## Hf2CrMn3 (space group R-3m), -1.5% uniaxial strain along [1-100]
PBEsol results
volume per atom: 14 Å^3/atom

## NiCuIn (space group F-43m, #216), keeping the NiAuIn lattice
r2SCAN results
near-Fermi-level density of states (DOS, window half-width ≈ 0.2 eV): 0.535 states/eV per atom
mean Fermi velocity ⟨v_F⟩: 6.965 10⁵ m/s
maximum spin magnetic moment on a single atom: 0.000 μ_B
direction-averaged ω_p: 6.515 eV
(ρλ)_avg over directions: 8.777 10⁻¹⁶ Ω m²

## Cu7Al (space group Fm-3m, #225)
LDA results
computed VBM–CBM gap: 0.0 eV

## Hg4SeTe3 (space group Pmm2, #25)
PET-MAD-S 1.6+D3(BJ) (machine-learned potential) results
Hill shear modulus: 10.84 GPa
isotropic Young's modulus in the Voigt–Reuss–Hill (VRH) scheme: 29.95 GPa
ν_H: 0.382
longitudinal sound speed in the polycrystalline material: 2.686 km s⁻¹
speed of sound (shear waves, polycrystal): 1.175 km s⁻¹
Debye temperature Θ_D from the average sound velocity: 122.6 K

## CdZnSn2O6 (space group R3, #146), keeping the CoZnSn2O6 lattice
MACE-MPA-0 (machine-learned potential) results
remark: without LO-TO splitting
highest optical phonon frequency at Γ: 638 cm^-1

## Sc2ZnGa (space group P4/mmm, #123)
PBEsol results
remark: without LO-TO splitting
highest optical phonon frequency at Γ: 281 cm^-1

## SrPd2P4 (space group I4/mmm, #139)
LDA results
near-Fermi-level density of states (DOS, window half-width ≈ 0.2 eV): 0.177 states/eV per atom

## In4NP2Sb (space group P-4m2, #115)
HSE06 results
B_0: 72 GPa